With PW6B95-D3(BJ)//ωB97X-D3(BJ), we obtain for the gas-phase ligand-exchange reaction GaF₃ + SiH₂Cl₂ → GaHF₂ + SiHCl₂F (remark: not checked against measurements) a reaction enthalpy at 298 K of -91.2 kJ/mol.

Calculations on the formation of Si(CH₂CH₃)(CH₃)₂(N(CH₃)₂) and Zn(C₂H₅)(CH₃) by gas-phase ligand metathesis of Si(CH₃)₃(N(CH₃)₂) with Zn(C₂H₅)₂ with PBE0-D3(BJ)//ωB97X-D3(BJ) (remark: not checked against measurements) yield a reaction enthalpy at 298 K of -10.5 kJ/mol.

With r²SCAN-D4//PBE0-D3(BJ), we obtain for the gas-phase reaction cyclo[C(CCH)CHCHCHCHCH] → cyclo[C(CCH)CHCHCCHCH] + H (remark: not checked against measurements) a reaction enthalpy at 298 K of 450.1 kJ/mol.

With ωB97M-V//ωB97X-D3(BJ), we obtain for the gas-phase reaction MoOF4 + cyclo[OSiH2OSiH2] → MoO(OSiH2OSiH2F)F3 (second reactant: a molecular model of a siloxane ring of two Si; surface modeled: silica) (remark: not checked against measurements; the new group bends back onto the metal, which a surface may not allow) a reaction enthalpy at 298 K of -183.6 kJ/mol, a Gibbs energy of reaction at 100 °C and 1 bar of -129.3 kJ/mol, a Gibbs energy of reaction at 200 °C and 1 bar of -113.9 kJ/mol, a Gibbs energy of reaction at 300 °C and 1 bar of -98.7 kJ/mol and a Gibbs energy of reaction at 400 °C and 1 bar of -83.5 kJ/mol.

With ωB97M(2)//PBE0-D3(BJ), we obtain for the gas-phase reaction BiEt3 → BiHEt2 + C2H4 (remark: not checked against measurements) a reaction enthalpy at 298 K of 108.1 kJ/mol.

Calculations on the gas-phase reaction NiHCl → Ni + HCl with r²SCAN-D4//PBE0-D3(BJ) (remark: not checked against measurements; a ground state's spin is unsure; the program warned about an electronic state) yield a reaction enthalpy at 298 K of 206.3 kJ/mol.

With r²SCAN-D4//PBE0-D3(BJ), we obtain for the gas-phase reaction WEt5 → WHEt4 + C2H4 (remark: not checked against measurements) a reaction enthalpy at 298 K of 94.3 kJ/mol.

With RPBE//PBE0-D3(BJ), we obtain for the gas-phase reaction MoO2(acac)2 → MoO2(CH3C(O)CHC(CH2)O) + Hacac (Hacac: acetylacetone (enol), acac: acetylacetonate) (remark: not checked against measurements) a reaction enthalpy at 298 K of 120.4 kJ/mol.

With ωB97M-V//PBE0-D3(BJ), we obtain for the gas-phase reaction AlH2(OEt) → AlH + EtOH (remark: not checked against measurements) a reaction enthalpy at 298 K of 248.3 kJ/mol, a Gibbs energy of reaction at 298 K and 1 bar of 210 kJ/mol, a Gibbs energy of reaction at 500 K and 1 bar of 183 kJ/mol and a Gibbs energy of reaction at 700 K and 1 bar of 156 kJ/mol.

With CCSD(T)//PBE0-D3(BJ), we obtain for the gas-phase reaction Al(N(CH3)2)2(EtCp) → AlH(N(CH3)2)(EtCp) + CH3NCH2 (remark: not checked against measurements) a reaction enthalpy at 298 K of 146.7 kJ/mol.

Calculations on the gas-phase reaction Al(MeCp)Cl2 → Al(MeCp)Cl + Cl with ωB97M(2)//PBE0-D3(BJ) (remark: not checked against measurements) yield a reaction enthalpy at 298 K of 473.1 kJ/mol.

Calculations on the addition reaction MoO₂Cl₂ + SiH₄ → MoH(O)(SiH₃O)Cl₂ in the gas phase with PW6B95-D3(BJ)//ωB97X-D3(BJ) (remark: not checked against measurements) yield a reaction enthalpy at 298 K of -35.0 kJ/mol.

With PW6B95-D3(BJ)//ωB97X-D3(BJ), we obtain for vapor-phase SiCl₂ insertion into a bond of TiBr₄ producing Ti(SiBrCl₂)Br₃ (remark: the same calculation in ωB97M-V missed its lab check on transition metals' reaction enthalpies) a reaction enthalpy at 298 K of -75.6 kJ/mol.

With rev-vdW-DF2//PBE0-D3(BJ), we obtain for the gas-phase reaction Ir(CH2CHCHCH2)Cp → Ir(CH2CHCHCH)Cp + H (remark: not checked against measurements) a reaction enthalpy at 298 K of 402.6 kJ/mol.

Calculations on the gas-phase ligand exchange Pt(acac)2 + Al(CH3)3 → Pt(acac)(CH3) + Al(acac)(CH3)2 (acac: acetylacetonate) with PW6B95-D3(BJ)//ωB97X-D3(BJ) (remark: not checked against measurements) yield a reaction enthalpy at 298 K of -54.3 kJ/mol.

Calculations on the gas-phase reaction Hf(nBu)Cl3 → HfHCl3 + C4H8 (C4H8: 1-butene) with ωB97M-V//PBE0-D3(BJ) (remark: not checked against measurements) yield a reaction enthalpy at 298 K of 128.0 kJ/mol, a Gibbs energy of reaction at 298 K and 1 bar of 80 kJ/mol, a Gibbs energy of reaction at 500 K and 1 bar of 44 kJ/mol and a Gibbs energy of reaction at 700 K and 1 bar of 8 kJ/mol.

With CCSD(T)//PBE0-D3(BJ), we obtain for the gas-phase reaction InMe2(OiPr) + HF → InMeF(OiPr) + CH4 (remark: not checked against measurements) a reaction enthalpy at 298 K of -88.6 kJ/mol.

Calculations on the gas-phase reaction SiMe3(NMe2) + HF → SiMe2F(NMe2) + CH4 with ωB97M-V//PBE0-D3(BJ) yield a reaction enthalpy at 298 K of -163.1 kJ/mol, a Gibbs energy of reaction at 298 K and 1 bar of -162 kJ/mol, a Gibbs energy of reaction at 500 K and 1 bar of -160 kJ/mol and a Gibbs energy of reaction at 700 K and 1 bar of -158 kJ/mol.

Calculations on the gas-phase reaction Al(CH3CH(CH3)O)(CH3)2 + SiH(NH2)3 → AlH(CH3CH(CH3)O)(CH3) + Si(CH3)(NH2)3 (second reactant: a molecular model of a hydride on nitride; surface modeled: silicon nitride) with r²SCAN-D4//ωB97X-D3(BJ) (remark: not checked against measurements; the pair has a much lower bound form, so the molecule may stay on the site instead) yield a reaction enthalpy at 298 K of -2.8 kJ/mol.

Calculations on the gas-phase reaction Al(CH3)ClF → Al(CH3)Cl + F with CCSD(T)//PBE0-D3(BJ) (remark: not checked against measurements) yield a reaction enthalpy at 298 K of 659.4 kJ/mol.

With ωB97M(2)//PBE0-D3(BJ), we obtain for the gas-phase reaction Hf(N(CH3)2)4 → HfH(N(CH3)2)3 + CH3NCH2 (remark: not checked against measurements) a reaction enthalpy at 298 K of 190.0 kJ/mol.

With rev-vdW-DF2//PBE0-D3(BJ), we obtain for the gas-phase reaction MoO2I2 → MoOI2 + O (remark: not checked against measurements) a reaction enthalpy at 298 K of 670.6 kJ/mol.

Calculations on the gas-phase reaction Sr(OiPr)2 → Sr(OH)(OiPr) + propene with r²SCAN-D4//PBE0-D3(BJ) (remark: not checked against measurements) yield a reaction enthalpy at 298 K of 66.7 kJ/mol.

Calculations on the gas-phase reaction Ru(dmpd)2 → Ru(dmpd) + dmpd (dmpd: 2,4-dimethylpentadienyl) with PBE0-D3(BJ) (remark: not checked against measurements) yield a reaction enthalpy at 298 K of 436.3 kJ/mol and a reaction entropy at 298 K and 1 bar of 243 J/(mol K).